With r²SCAN, we obtain for Ra2ZrSe4 (Pnma) an optical permittivity ε_opt of 5.34.